formula, symmetry, system, theory, result, experiment
ZrCu2Sn, "P6_3/mmc, hexagonal", (0001) plane strained biaxially by -2.4%, hybrid DFT (HSE06), electronic DOS in a window of about ±0.2 eV centered on the Fermi energy 0.099 states/eV per atom, -
Ni2InSn2, "P3m1, trigonal", -, WC, electronic DOS in a window of about ±0.2 eV centered on the Fermi energy 0.528 states/eV per atom, -
dimanganese nitride, "P-31m, trigonal", -, LDA+SOC, electronic DOS in a window of about ±0.2 eV centered on the Fermi energy 0.987 states/eV per atom; maximum spin magnetic moment on a single atom 1.847 Bohr magnetons; largest orbital moment magnitude on any atom 0.009 Bohr magnetons, "Mn2N (orthorhombic, Pbcn): ordered moment 1.6 μB (for Mn, 120 K)"
CoCu2Ti4, "R-3m, rhombohedral", -, hybrid DFT (HSE06), electronic DOS in a window of about ±0.2 eV centered on the Fermi energy 0.523 states/eV per atom, -